Computed values

Compound  System  Functional  Energy of the S = 3/2 state relative to the S = 1/2 state [kJ/mol]
gaseous Os(acac)3  from the crystal with space group P21/c, 4 formula units per primitive cell, hypothetical packing copied from the Ru analogue, an ordered model of a disordered crystal  r²SCAN on geometries relaxed in each spin  152
gaseous Cu(C15H21N2)2 (C15H21N2 has SMILES CN=C(C=C(C)[N-]CC(C)C)c1ccccc1)  from the crystal with space group C2/c, 2 formula units per primitive cell  r²SCAN on an unrelaxed geometry taken from a crystal  219